monoclinic CaCuP₂O₇(001) (P2₁/c, No. 14), outermost layer a half layer of O, subsurface P, O, O, a half layer of O and Cu, from the bulk band edges by HSE06 hybrid DFT → ionisation energy 11.34 eV